Formula & Space group & Case & Theory & Remark & Result \\
\hline
cubic gadolinium pyrosilicate & Fd-3m & temperature: 300 & r2SCAN & - & four-phonon scattering rate of heat-carrying phonons normalized to their total rate at room temperature (Boltzmann equation, r2SCAN functional) 9.3 %; thermal-conductivity-weighted median phonon mean free path at room temperature from r2SCAN BTE calculations 20.9 nm \\
orthorhombic tungsten dioxide & Pnma & temperature: 300, grain: 50 & Boltzmann equation in PET-MAD, on a structure that the potential relaxed and DFT didn't & - & coherence fraction κC/κL at room temperature (MLIP, BTE) 2.01 %; fractional four-phonon scattering rate Γ4/Γ_tot of heat-carrying phonons at room temperature from the Boltzmann transport equation (BTE) using an ML interatomic potential 1.7 %; Λ50 at room temperature (phonon BTE, MLIP) 130.9 nm; 300 K lattice thermal conductivity (LTC) along a from the Peierls–Boltzmann equation using a machine-learned potential 25.33 W m-1 K-1; lattice thermal conductivity κb at room temperature from BTE calculations with an ML potential 23.66 W m-1 K-1; c-axis κ_lat at room temperature from Boltzmann transport with a machine-learned force field 18.73 W m-1 K-1 \\
AlB2-type CaSi2 & P6/mmm & - & r2SCAN & - & net spin moment 0.00 μB per atom \\
Tm2CuFeO6 & P21/c & - & r2SCAN+U & 4f moments left out & net spin moment 0.30 μB per atom \\
MgNiSi & Pnma & - & r2SCAN & - & heat of formation -0.43 eV per atom \\
tetragonal Fe5Co5Al6Si4 & I-4 & element: Fe & r2SCAN & - & range of ⁵⁷Fe Mössbauer isomer shifts across sites 0.02 mm/s; ⁵⁷Fe Mössbauer quadrupole splitting ΔEQ 0.09 mm/s \\
CsPt9AgGeSb2 & Amm2 & - & r2SCAN & - & intrinsic (phonon-limited) resistivity along the easy transport direction at room temperature 22.09 μΩ-cm; ratio of the largest to the smallest principal resistivity 27.01; phonon-limited resistivity at 77 K from the Ziman formula (r2SCAN) 7.23 μΩ-cm; temperature coefficient of the phonon-limited resistivity at room temperature in r2SCAN 0.344 % per K; Drude momentum relaxation time at room temperature calculated with r²SCAN 13.1 fs; r2SCAN plasma frequency 3.31 eV \\
orthorhombic YGaSi & Cmcm & - & r2SCAN & - & mass density 5.27 g/cc; signed distance to the hull of all other phases (positive above) 130 meV/atom; E_coh per atom 4.48 eV per atom; DOS at the Fermi level 0.30 per eV per atom \\